First-principles data

r²SCAN run on monoclinic BeCu2SiTeSe3 in Cm finished: computed band gap Eg = 0.60 eV
rVV10 run on triclinic C3H3P7S3 in P-1 finished: mean atomic volume = 17.7 A^3/atom
GGA-PBEsol run on orthorhombic NiCuAl in Imma, pressure: 4.5 GPa finished: density of states N(E) averaged over approximately EF ± 0.2 eV = 0.485 states/eV per atom
TASK run on monoclinic ZrMo2O8 in C2/m, +0.8% [001] uniaxial strain finished: computed Eg (direct) = 3.899 eV
rMS-RPBEl run on tetragonal MnSnGe in I4mm, ↑↑↓↓ spin order finished: magnetic moment per atom = 0.00 μ_B/atom
LDA run on hexagonal Ta3Zr3VBi2 in P-62m finished: density of states N(E) averaged over approximately EF ± 0.2 eV = 0.980 states/eV per atom
MS-B86bl run on Mg6Pd8PbAs in P2/m finished: density of states N(E) averaged over approximately EF ± 0.4 eV = 0.383 states/eV per atom
HSE run on ZnTiN2 in Pna21 finished: computed Eg (direct) = 4.002 eV
HSE run on monoclinic Tl2PbBr4 in C2/m finished: mean atomic volume = 38.2 A^3/atom
GGA-PBEsol run on orthorhombic InPd4NiSn2 in Amm2 finished: mean atomic volume = 16.2 A^3/atom
GGA-PBEsol run on tetragonal LiAlTe2 in I-42d finished: electron band mass = 0.38 m_0
r2SCANh run on orthorhombic PbCd3Se3Te in Pmm2 finished: computed band gap Eg = 2.10 eV
GGA-PBEsol run on tetragonal Sr3V2Se7 in I4/mmm, pressure: 4.5 GPa finished: unit-cell parameter a = 4.632 Å, c-axis lattice parameter = 25.53 Å, density = 5.562 g cm⁻³, mean NN distance = 2.574 Å, min. V–1NN distance = 2.351 Å, d_max from V to its first coordination shell = 2.401 Å
CHGNet 0.3.0 (machine-learned potential) run on orthorhombic FeSeO4 in Cmcm (remark: not the ground state; doubtful: it relaxed to a cell whose proportions differ from the given one's by over 8%; without LO-TO splitting) finished: maximum zone-center phonon frequency (no LO-TO splitting) = 700 1/cm
LAK run on tetragonal Na3MoO4 in I-42m, cell parameters taken from Na3CrO4 finished: magnetic moment per atom = 0.12 μ_B/atom
PET-MAD-S 1.6 (machine-learned potential) run on tetragonal K4OBr2 in I4/mmm, +3% [110] uniaxial strain finished: energy difference ΔE with respect to the unstrained lattice = 1.693 meV atom⁻¹, stress along the uniaxial loading direction (positive for tension) = 0.592 GPa